{"compound": "InGeTe2", "space_group": "R-3m", "method": "r²SCAN+rVV10", "nearest neighbours (Ge–Te) [Å]": 2.98, "nearest neighbours (In–Te) [Å]": 3.08}
{"compound": "silver tantalate", "space_group": "R-3c", "method": "r2SCAN", "nearest neighbours (Ta–O) [Å]": 1.99, "nearest neighbours (Ag–O) [Å]": 2.44}